{"compound": "W diffusion along the coincidence interface of Rh(111) with Si-terminated 3C-SiC(111)", "system": "matched at 4:3 surface cells, rotated by 30°, SiC strained by 0.7% and 0.7%", "method": "DFT-r2SCAN", "remark": "this method missed its lab check; an idealized interface", "energy of the substitutional W above the most stable state of W there [eV]": 0.00, "energy of the pair of substitutional W and a vacancy on Rh sites above the most stable state of W there [eV]": 1.26}